Computed values

## (112̄0) rubidium hexafluorohafnate surface (P3̄m1), 12.2 Å film
HSE results
computed band-gap energy: 8.09 eV

## cesium pentafluoroaluminate (P4/mmm)
HSE results
computed band-gap energy: 7.67 eV

## Sb₄TeSe₃Br₄ (P3m1)
HSE06+D3 results
computed band-gap energy: 1.41 eV

## Cs₂PdHgCl₆ (I4/mmm)
HSE results
computed band-gap energy: 2.89 eV

## Rb3NbSe3Te (Cmc21)
HSE results
computed band-gap energy: 2.42 eV

## Mg₅Cu, (101̄0)-oriented film, about 9 Å thick ({11-20} on the underlying hexagonal axes), with In for the outermost Mg
HSE results
computed band-gap energy: 0.00 eV

## SrPbSe₂ (R3̄m)
GGA-PBEsol results
computed band-gap energy: 1.37 eV

## Rb₃RhF₆ (P3̄m1)
MN15 results
computed band-gap energy: 7.14 eV

## (100) ErMn₂Si₂ surface (I4/mmm), 7.7 Å film
GGA-PBEsol results
computed band-gap energy: 0.00 eV

## Ga₂Se₅ (C2/m), ultrathin sheet, 1 layer
r²SCAN+D4 results
computed band-gap energy: 1.79 eV

## trinickel silicide (Pm3̄m)
HSE results
computed band-gap energy: 0.00 eV
lab value: band gap 0 eV (metallic, no gap)

## (001) Pb₅Sn₂S₇ surface (P1̄), 9.2 Å film
HSE results
computed band-gap energy: 1.18 eV